First-principles data

RPBE//rev-vdW-DF2 predicts that cyclo[C(CH2CH3)(SiH3)CHCHCHCH]* → cyclo[C(CH2CH3)(SiH2)CHCHCHCH]* + H* on Co/Si-terminated CoSi2(110) (remark: the barrier may be too low, as DFT didn't follow the whole path; it probably has a faster way to split) has a forward activation barrier from the adsorbed reactant of 1.34 eV and a TS energy vs. gas-phase reactant of 1.18 eV.
rev-vdW-DF2 predicts that the surface reaction Al(CH3CH(CH2)CH3)2F(ads) → Al(CH3CH(CH2)CH3)2(ads) + F(ads) on Ni2Al3(10-11) with Al termination (remark: this method missed its lab check) has a forward activation barrier from the adsorbed reactant of 0.62 eV and a TS energy vs. gas-phase reactant of -1.53 eV.
rev-vdW-DF2 predicts that the reaction Ir(MeCp)(chd)* → Ir(cyclo[C(CH2)CHCHCHCH])(chd)* + H* on Ir(211) precovered with 7.7 CO per nm² (1.82 nm² cell, chd: 1,3-cyclohexadiene) (remark: this method missed its lab check on clean surfaces' barriers; an adsorbate's ring lies on the surface, and has nearly left its metal) has a forward activation barrier from the adsorbed reactant of 0.49 eV.
rev-vdW-DF2 predicts that the surface dissociation step HN(CH3)2* + * → N(CH3)2* + H* on Al/Ru-terminated RuAl(110) (remark: this method missed its lab check) has a forward activation barrier from the adsorbed reactant of 1.07 eV and a TS energy vs. gas-phase reactant of -0.21 eV.
r2SCAN+rVV10//rev-vdW-DF2 gives breakdown of Al(CH3)2F already adsorbed on rhodium (211) into Al(CH3)F* and CH3* (remark: the same calculation in rev-vdW-DF2 missed its lab check; the slab's lower magnetic state isn't used) a forward activation barrier from the adsorbed reactant of 0.01 eV and a TS energy vs. gas-phase reactant of -2.77 eV.
optB88-vdW//rev-vdW-DF2 gives the reaction [CH3][N]1[Si]2[N]([CH3])[C]12[CH3]* → cyclo[C(CH3)N(CH3)SiN(CH3)]* on Ru(10-11) (remark: the same calculation in rev-vdW-DF2 missed its lab check; a bond is so stretched that an adsorbate may be little more than its pieces; further bonds break past the saddle) a forward activation barrier from the adsorbed reactant of 0.18 eV.
RPBE//rev-vdW-DF2 predicts that H loss from N(CH3)2* to give CH3NCH2* and H* on the Si-terminated (110) facet of Mo3Si already carrying 11.8 Si adatoms per nm² (1.35 nm² surface supercell) (remark: the surface itself rearranges; the barrier may be too low, as DFT didn't follow the whole path) has a forward activation barrier from the adsorbed reactant of 1.63 eV and an ETS − E(separately adsorbed products) of 1.25 eV.
r2SCAN+rVV10//rev-vdW-DF2 predicts that Al–Cp bond cleavage in CpAl(CH3CH(CH2)CH3)2* yielding Al(CH3CH(CH2)CH3)2* and surface-bound Cp on the Al/Co termination of CoAl(110) (remark: the same calculation in rev-vdW-DF2 missed its lab check; an adsorbate's ring lies on the surface, and has nearly left its metal; the energy of spin polarization is rev-vdW-DF2's; the barrier may be too low, as DFT didn't follow the whole path; the slab's lower magnetic state isn't used) has a forward activation barrier from the adsorbed reactant of 0.76 eV.
optB88-vdW//rev-vdW-DF2 gives SiH3N(CH3)2* dissociating to N(CH3)2* + SiH3* on Co/Si-terminated CoSi(100) carrying 0.6 preadsorbed iPr-dad per square nanometre (1.56 nm² cell, iPr-dad: 1,4-diisopropyl-1,4-diazabutadiene) (remark: the same calculation in rev-vdW-DF2 missed its lab check on clean surfaces' barriers; it may split as it lands; only an estimate, as no saddle converged) a forward activation barrier from the adsorbed reactant of 1.04 eV.
RPBE//rev-vdW-DF2 predicts that cyclo[CH(SiCl)CHCHCHCH]* → cyclo[CH(Si)CHCHCHCH]* + Cl* on the Si-terminated HfSi(210) surface (b < c < a setting) has a forward activation barrier from the adsorbed reactant of 0.17 eV.
r2SCAN+rVV10//rev-vdW-DF2 predicts that the reaction cyclo[CCCHCHCHCH]* → cyclo[CCCCHCHCH]* + H* on Si-terminated tetragonal WSi2(112) precovered with 14.5 Si per nm² (1.24 nm² cell) (remark: the same calculation in rev-vdW-DF2 missed its lab check on clean surfaces' barriers; the surface itself rearranges; an adsorbed state may be short-lived; the barrier may be far too high, as the path may not begin at the reactant's lowest pose; the search may have missed a lower arrangement of the layer) has a forward activation barrier from the adsorbed reactant of 2.39 eV.
optB88-vdW//rev-vdW-DF2 gives the reaction AlH3(N(CH3)3)* → AlH2(N(CH3)3)* + H* on Al/Ir-terminated IrAl(110) precovered with 2.9 CH2CHCH2 per nm² (1.02 nm² surface supercell) (remark: the same calculation in rev-vdW-DF2 missed its lab check on clean surfaces' barriers; a bond is so stretched that an adsorbate may be little more than its pieces; only an estimate, as no saddle converged) a forward activation barrier from the adsorbed reactant of 0.48 eV.
optB88-vdW//rev-vdW-DF2 gives the reaction Ni(CH2CHCH2)* → Ni* + CH2CHCH2* on Si-terminated NiSi2(111) precovered with 15.6 Ni per nm² (1.15 nm² surface supercell) (remark: the same calculation in rev-vdW-DF2 missed its lab check on clean surfaces' barriers; the saddle has no imaginary mode on a rigid slab; DFT didn't follow the whole path) a forward activation barrier from the adsorbed reactant of 1.20 eV and an ETS − E(separately adsorbed products) of 0.60 eV.
rev-vdW-DF2 predicts that the reaction Si2H6* → SiH3SiH2* + H* on Ni/Si-terminated NiSi(111) precovered with 2.6 PF3 per nm² (1.16 nm² cell) (remark: this method missed its lab check on clean surfaces' barriers; the layer rearranges into a higher form than its reference, and a lower one may exist) has a forward activation barrier from the adsorbed reactant of 0.41 eV and an ETS − E(separately adsorbed products) of 1.66 eV.
r2SCAN+rVV10//rev-vdW-DF2 gives the reaction cyclo[C(CHCH2)CHCHCHCH]* → cyclo[C(CCH2)CHCHCHCH]* + H* on Ru/Si-terminated CsCl-type RuSi(110) precovered with 14.4 Si per nm² (0.97 nm² surface supercell) (remark: the same calculation in rev-vdW-DF2 missed its lab check on clean surfaces' barriers; the surface itself rearranges; the layer rearranges into a higher form than its reference, and a lower one may exist; the barrier may be too high, as the path starts above the reactants' lowest state) a forward activation barrier from the adsorbed reactant of 1.64 eV.
r2SCAN+rVV10//rev-vdW-DF2 predicts that the Al(CH3)I2* → Al(CH3)I* + I* step on the (001) face of Al/Cu-terminated η2-CuAl, indexed with b < c < a (remark: the same calculation in rev-vdW-DF2 missed its lab check; the saddle has no imaginary mode on a rigid slab) has a forward activation barrier from the adsorbed reactant of 0.48 eV and a TS energy vs. gas-phase reactant of -1.90 eV.